Calculated properties

Formula  Symmetry  System  Theory  Remark  Result
InN  P63mc  Sc on In's site at the I2 stacking fault on (0001), charge 0  r2SCAN meta-GGA  not checked against measurements  ΔE_seg (site adjacent to the fault plane, nearest position, negative = segregation favored) 0.050 eV; minimum segregation energy among sites near the fault, negative if attractive 0.005 eV; change in fault energy per 1% of sites, estimated for a dilute random solid solution 1.4 mJ/m²
Nb in place of one Sc atom 2.6 Å below the Al/Sc-terminated Al3Sc(111) surface  -  -  rev-vdW-DF2  this method missed its lab check on pure metals  E_f(Nb_Sc) with respect to solid Nb and Sc 0.41 eV; impurity segregation energy, E(this site) − E(same site type 4.9 Å deep) -0.19 eV
excess hydrogen atom in a-Ti37Al27C36  -  in one cell, at the highest saddle of the easiest endless path, with nearby atoms Al 1.69, Ti 1.86, Al 2.01 Å away, without zero-point energy  PBEsol on rescaled r2SCAN geometries  not checked against measurements; for H in metallic glasses such barriers are mostly above the measured ones; a learned potential made the glass  per-atom permeation barrier relative to gaseous H2 0.24 eV; diffusion energy barrier 0.95 eV
a-Si3N4 with 4.3 NH2/nm² and 4.3 NH/nm²  -  RuO4 adsorbed on a full inhibitor layer of HCOOH (bound by HCOOH + NH2* → CHO2* + NH3; 4.3 per nm²), lateral cell area: 1.16 nm²  HSE06-D3(BJ)//r2SCAN+rVV10  not checked against measurements; one patch of a glass that a learned potential made; the slab has a lower form  energy of molecular adsorption, with negative values meaning bound -0.51 eV
gaseous Rh(OMe)3⁺  -  doublet, cation of: trimethoxorhodium  ωB97X-D3(BJ)  -  q_Hirshfeld(Rh) 0.84 e; min. Hirshfeld charge, single OCH3 ligand 0.05 e; highest charge on one methoxido ligand from Hirshfeld population analysis 0.06 e; Hirshfeld spin population on the Rh atom 0.76; lowest Hirshfeld spin population on any one OMe ligand 0.07; highest single-ligand methoxide spin population (Hirshfeld analysis) 0.10
MoO2Cl2* + H* → MoO2Cl* + HCl* on Mo(110)  -  -  RPBE//rev-vdW-DF2  probably too high; only an estimate, as no saddle converged  barrier height from the separately adsorbed reactants 2.32 eV
reaction Ti(N(CH3)2)2(NH2)(Cp)* + H* → Ti(N(CH3)2)(NH2)(Cp)* + HN(CH3)2* on N/Ti-terminated TiN(100)  -  -  rev-vdW-DF2  this method missed its lab check  barrier height from the separately adsorbed reactants 1.03 eV
surface decomposition of AlH(CH3)I* to Al(CH3)I* + H* on the Al termination of θ-CuAl2(001)  -  -  RPBE//rev-vdW-DF2  -  E_TS − E_IS, with the adsorbed reactant as initial state 0.49 eV; E_TS − E(gas-phase reactant) -0.76 eV
Hf0.5Zr0.5O2 (Pca2₁) doped with Ti at 6.25% of the cation sublattice  -  (111) film, +2% epitaxial strain, one Hf15Zr15Ti2O64 SQS supercell  r2SCAN+rVV10  not checked against measurements  theoretical E_gap (counting any defect levels) 3.4 eV
amorphous mixed oxide of indium, gallium and zinc in the atomic proportions 4:1:1  -  O atom (neighbours In at 2.18 Å (which has 5 O), In at 2.21 Å (6 O), In at 2.23 Å (6 O), Zn at 2.30 Å (5 O); 4.8 Å from the defect) at an O vacancy holding one H (charge 0; as H on metal; the missing O was bonded to 3 In and 1 Zn; nearest metals Zn at 1.6 Å, In at 2.1 Å, In at 2.2 Å, In at 3.6 Å and In at 3.6 Å)  r2SCAN meta-GGA  not checked against measurements; a learned potential made the glass; this form is never the stable one in HSE06  one-third of the trace of the ¹⁷O hyperfine tensor -52.4 MHz; ¹⁷O hyperfine tensor eigenvalue closest to zero -37.6 MHz; ¹⁷O hyperfine coupling A_yy (intermediate-magnitude principal value) -38.3 MHz; largest-magnitude ¹⁷O A-tensor principal component -81.3 MHz
niobium  Im-3m, cubic  C hopping between interstitial positions, path: the lowest for long-range travel  GGA-PBEsol  this method makes the host too soft in shear; an unconfirmed saddle; this method missed its lab check  strain derivative of the migration barrier for biaxial strain in the (110) plane (tensile positive), minimum over orientations -42 meV/%; rate of change of the diffusion barrier with equibiaxial tensile strain in the (110) plane, highest value over orientations 70 meV/%; smallest signed change in migration barrier per unit tensile strain over all orientations, uniaxial stress along [100] -43 meV/%; max. dE_m/dε over orientations (uniaxial stress ∥ [100], tensile ε > 0) 77 meV/%
silicon-I  -  K_i center, +1 charge state, 1 × 10²⁰ defects per cm³, excluding phonon scattering by free carriers  r2SCAN + T-matrix and Boltzmann transport  this method missed its lab check on dopants that give free carriers  loss of lattice thermal conductivity (LTC) at 300 K 47 %; excess thermal resistivity at 300 K 5.3 m K/kW
ZrCl4 on amorphous SiO2 with 4.1 OH/nm²  -  molecular adsorbate, areal density 0.69 nm⁻²  RPA@PBEsol//r2SCAN+rVV10  not checked against measurements; distant slab atoms move, so it may depend on the cell's size; one small patch, and a learned potential made the glass; the surface is metastable, as it has a lower form  adsorption energy, negative when adsorption is favourable -1.05 eV
Hf_W–V_Se complex in free-standing monolayer 2H-WSe2  -  -  HSE06 hybrid DFT  not checked against measurements  formation energy when neutral (from hcp Hf, bcc W and solid Se) 1.95 eV
amorphous gallium zinc oxide with an atomic Ga:Zn ratio of 1:2  -  O atom (neighbours Ga at 1.80 Å (which has 4 O), Zn at 2.02 Å (4 O), Zn at 2.02 Å (5 O)), quenched, defect-free, sample ID 2  r2SCAN ΔSCF  not checked against measurements; a learned potential made the glass  ΔE_B(O 1s) with respect to the pristine-film O average -0.03 eV
Kr–La pair (neutral atoms, isolated)  -  lowest state found, referenced to the free atoms  scalar-relativistic PBE0  not checked against measurements  E_int at R = 2.4 Å 1.937 eV; E_int at R = 2.6 Å 0.894 eV; E_int at R = 2.8 Å 0.407 eV; E_int at R = 3 Å 0.192 eV; E_int at R = 3.25 Å 0.086 eV; E_int at R = 3.5 Å 0.046 eV
a free-standing (010) film of 6 cation layers cut from monoclinic (P21/c) HfO2  -  with 2 × (O replaced by NH) on each face per 26 Å² cell  LDA on r2SCAN+rVV10 geometries  not checked against measurements  specific surface energy (mean of both faces, relative to the crystal and free NH3 and H2O at 0 K) 2.8 J/m^2; E − E_ref (ref.: bulk monoclinic P21/c with isolated NH3 and H2O at 0 K) 780.2 meV per cation; energy per O-to-NH exchange on the clean film by reaction with NH3 and loss of H2O (products minus reactants) 0.916 eV
amorphous In-Ga-Zn oxide (In:Ga:Zn = 1:1:2)  -  Ga atom (bonded to 5 O; 2.29 Å from the defect) at interstitial H (charge -1; as a hydroxyl; nearest metals Ga at 2.3 Å, Zn at 2.4 Å, Zn at 2.5 Å, Zn at 2.5 Å and In at 3.1 Å)  r2SCAN meta-GGA  such values missed their lab check; a learned potential made the glass; it may ionize in a larger cell; metals trap two of the electrons, and in HSE06 such forms are almost never as stable as charge +1; the sign means little, as η is near 1  ⁷¹Ga quadrupole coupling constant (C_Q) -14.4 MHz; EFG asymmetry parameter η 0.98
C  Fd-3m  in biaxial tension in (111), equal strains in the plane, free along its normal  r2SCAN meta-GGA  -  volumetric strain under a biaxial strain of 0.8% 1.5 %; volumetric strain under a biaxial strain of 2% 3.8 %; volumetric strain under a biaxial strain of 4% 7.8 %; volumetric strain under a biaxial strain of 6% 11.8 %; volumetric strain under a biaxial strain of 8% 15.9 %; volumetric strain under a biaxial strain of 10% 20.1 %
anatase TiO2  I41/amd  P on Ti's site  DD-RSH-CAM  -  r_min(P–O), charge state q = +1 1.69 Å; displacement of P from the lattice site in charge state +1 0.00 Å; r_min(P–O), charge state q = 0 1.69 Å; displacement of P from the lattice site in charge state 0 0.01 Å
CuAuSn  I4/mmm, tetragonal  DFT-r2SCAN optimised crystal structure  r2SCAN + Boltzmann transport with a constant mean free path  this method missed its lab check; the bands' parts of the mean Hall coefficient nearly cancel, so unequal scattering could change even its sign  1/(e·abs(mean R_H)) at 295 K 13.1 ×10²² cm⁻³; ratio of Hall mobility to mean free path (in nm) at 295 K 0.437 cm² V⁻¹ s⁻¹
CaNi2Si  P63/mmc, hexagonal  (10-10) surface orientation, in-plane transport direction orthogonal to [-12-10], no grain boundaries, purely diffuse surface scattering  r2SCAN + a Boltzmann size-effect model  not checked against measurements; its bulk resistivity comes from a calculation that missed its lab check  line resistivity at 295 K (5 nm CD, aspect ratio 1) 161 uOhm cm; line resistivity at 295 K (10 nm CD, aspect ratio 1) 98.2 uOhm cm; line resistivity at 295 K (20 nm CD, aspect ratio 1) 67.0 uOhm cm
bilayer of α-In2Se3-type In2S3 (fourfold side down) in AbBcA CbBaC stacking  -  atomic planes listed from the bottom, A/B/C for anions and a/b/c for cations  optB86b-vdW  not checked against measurements; rough, as the gap is nearly or fully closed; a layer's own planes slip at some shifts, so it may keep its form only by symmetry  theoretical E_gap 0.0 eV
SiICH2CHCH2(ads) on the mixed Ni–Si termination of NiSi(010) (unit cell edges b < a < c)  -  -  rev-vdW-DF2  this method missed its lab check  formation energy relative to CH4(g), SiH4(g), HI(g) and H2(g) -0.34 eV
interstitial potassium impurity in amorphous hydrogenated carbon (a-C:H, 36% H)  -  charge state 0, averaged over cells  r2SCAN meta-GGA  not checked against measurements; the glass is a bond-switching model; charge or spin leaves the guest in some cells; an electronic state is unsure  E_m (10 Å, from lowest-energy site) 1.54 eV
InGaZnO4 (amorphous, quench rate = 270 K/ps)  -  O atom (bonded to 1 In, 1 Ga and 1 Zn; 2.55 Å from the defect) at interstitial H (charge -1; as H on metal; nearest metals Ga at 1.6 Å, Zn at 2.3 Å, Zn at 2.5 Å, In at 3.1 Å and Ga at 3.1 Å)  r2SCAN meta-GGA  not checked against measurements; a learned potential made the glass; usually not the lowest form at this charge; without the cell's charged background, about 0.2 eV higher per unit of positive charge; with the core hole its sign may differ  ΔE_B(O 1s, initial state) with respect to the pristine-film O average -0.71 eV; O 1s binding energy shift without final-state effects, relative to the same atom in the absence of the defect -0.54 eV
the aqueous cleavage of the Si-O bond of Si(CH2Cl)(OH)2-OSiH3 (a cluster model of a low-k film or a silane's monolayer) by acid hydrolysis with H3O⁺  -  3 further explicit waters, etchant at 1 mol/L, associative path  LC-ωPBE-D3(BJ)/SMD//B3LYP-D4  this method missed its lab check; probably too high, as the hydronium must stay beside the bond  Gibbs free energy of association of the separated reactants into the reactant complex at 25 °C 36.0 kJ/mol; ΔG(INT) vs. separated reactants (adduct, 25 °C) 89.6 kJ/mol; Gibbs energy of the Si–O cleavage/H-transfer transition state TS2 at 25 °C relative to the reactants at infinite separation 93.6 kJ/mol; G(product complex) − G(separated reactants) at 25 °C 57.5 kJ/mol
reaction TiCpCl3* → TiCpCl2* + Cl* on Si-terminated C49-TiSi2(021) (axes a < c < b)  -  -  optB88-vdW//rev-vdW-DF2  this method puts whole depositions too far uphill; the surface itself rearranges  ΔE of reaction with adsorbates at infinite separation -1.88 eV
gas-phase dissociative ionization e⁻ + ZnHPh → ZnH + Ph⁺ + 2 e⁻  -  -  PBE0-D3(BJ)//ωB97X-D3(BJ)  not checked against measurements  0 K thermochemical threshold energy 11.61 eV
amorphous gallium zinc oxide with an atomic Ga:Zn ratio of 5:1  -  O atom (bonded to 2 Ga and 1 Zn at 1.84 to 1.93 Å), quenched, defect-free, sample ID 1  r2SCAN with semicore states  such values missed their lab check; a learned potential made the glass  NQCC C_Q for ¹⁷O 5.26 MHz
gaseous Ga(SiMe3)Cl2  -  name: dichloro(trimethylsilyl)gallium  PBE0-D3(BJ)//ωB97X-D3(BJ)  not checked against measurements  vertical ionization energy 9.39 eV; adiabatic ionisation potential (AIP) 8.65 eV; vertical electron affinity EA_v 0.30 eV; AEA 1.19 eV; anion vertical detachment energy 2.21 eV
TiO2 in the rutile structure with Ti partially replaced by Er and Ta (1 and 1, respectively, in 8 formula units)  -  lowest-energy configuration in the search, zero-stress geometry, symmetry Cm, a ≤ b along the parent rutile axes  r2SCAN+rVV10  this method missed its lab check; the cell is polar, so this may be a frozen ferroelectric's response; undoped rutile TiO2 comes out much too soft  soft-mode frequency ω_s in the a direction 26 cm^-1; soft-mode frequency along the b axis 26 cm^-1; soft-mode frequency (E ∥ c) 87 cm^-1; Δε_soft/ε_ion along a 0.39; fractional soft-mode contribution to ε_ion along b 0.39; soft-mode fraction of the ionic dielectric constant along c 0.42